Simulation summary

| compound | space group | case | theory | remark | volume [Å³/atom] |
|---|---|---|---|---|---|
| Ba2CrNbS6 | Fm-3m | - | HSE06 | not the ground state | 22.3 |
| LaBr2I | Cmcm | - | HSE06 | doubtful: it relaxed to a cell whose proportions differ from the given one's by over 8% | 37.9 |
| AgCsPo | P4/nmm | +2% biaxial strain in the (001) plane | r²SCAN | - | 39.4 |
| Cu2GaZr | P63/mmc | - | GGA-PBEsol | - | 14.9 |